compound	symmetry	case	functional	remark	result
gaseous SiF2Cl	-	name: chlorodifluorosilyl radical	G0W0@ωB97X-D3(BJ)//ωB97X-D3(BJ)	not checked against measurements	E$_B$ of occupied level 1 (numbered from the HOMO, degenerate levels grouped) 10.3 eV; E$_B$ of occupied level 2 (numbered from the HOMO, degenerate levels grouped) 13.0 eV; E$_B$ of occupied level 3 (numbered from the HOMO, degenerate levels grouped) 13.3 eV; E$_B$ of occupied level 4 (numbered from the HOMO, degenerate levels grouped) 15.1 eV; E$_B$ of occupied level 5 (numbered from the HOMO, degenerate levels grouped) 15.5 eV; E$_B$ of occupied level 6 (numbered from the HOMO, degenerate levels grouped) 16.2 eV
Ag at the Σ3 (110) twist grain boundary in bcc Mo	-	substituting for Mo, 1.19 solute atoms per nm²	r2SCAN + Landauer transport	this method missed its lab check on pure metals' clean boundaries; may not be converged	increase in resistance-area product over the clean boundary 0.089 fΩ m²; area-normalized resistance 0.849 fΩ m²; mean electron reflection probability 49.6 %; ballistic Landauer conductance per unit area 0.5836 ×10¹⁵ S/m²
clean (110) surface of In$_{0.5}$Ga$_{0.5}$As	-	C atom (bonded to O and 2 C, and to As of the surface) of intact adsorbed hexafluoroacetylacetone (enol), at a coverage of 0.69/nm²	r2SCAN ΔSCF on r2SCAN+rVV10 geometries	its lab check passed, but had no case like this; the alloy is an ordered stand-in	E$_B$(C 1s) (adsorbate-free surface E$_{vac}$ = 0, calibrated to one experimental line) 291.56 eV
reaction Al(N(CH3)2)3* → Al(N(CH3)2)2* + N(CH3)2* on Al/Ni-terminated NiAl(110) precovered with 2.4 dmap per nm²	-	1.64 nm² cell, dmap: 1-dimethylamino-2-propoxide	r2SCAN+rVV10//rev-vdW-DF2	the same calculation in rev-vdW-DF2 missed its lab check on clean surfaces' barriers; the layer has a lower arrangement that the search missed; the surface itself rearranges; the layer rearranges into a higher form than its reference, and a lower one may exist	transition-state energy relative to that on the clean surface, both referenced to the gas phase 2.08 eV
AlCl on the Al-terminated (10$\bar{1}$1) surface of Ni$_2$Al$_3$	-	-	rev-vdW-DF2	-	shortest Al_ads–Al_surf distance 2.66 Å; aluminum–chlorine bond length in the adsorbate 2.14 Å
H_i in the interfacial region of GeO$_2$ on Ge(110)	-	5.6 Å into the amorphous GeO2 from interface 2, bonded to 1 O at charge +1, bonded to 1 O at charge -1, Fermi level at the VBM of Ge, against H2 molecules	HISS	one site in one model; not checked against measurements	formation energy (q = +1) -0.09 eV
Al$_3$InP$_4$	P$\bar{4}$3m, cubic	Pd-on-In substitution (Pd$_{In}$), chemically ordered alloy	HSE06	-	nearest-neighbour Pd–P distance, charge state -2 2.38 Å; displacement of Pd from the lattice site in charge state -2 0.01 Å
(101) face of alpha-cristobalite SiO$_2$ carrying 4.9 hydroxyls per square nanometre as single silanols	-	C atom (in C12H21O5Ti; bonded to 3 H and O; one of 2 alike) of the adsorbed product of the step O-Ti(C5Me5)(OMe)2* + O3 → O-Ti(OMe)2(C5Me5O3)* (earlier: Ti(C5Me5)(OMe)3 binds at O-H and loses OMe as MeOH), at a coverage of 0.61/nm²	PBEsol ΔSCF on r2SCAN+rVV10 geometries	its lab check passed, but had no case like this; the product may have lower forms	E$_B$(C 1s) (adsorbate-free surface E$_{vac}$ = 0, calibrated to one experimental line) 291.75 eV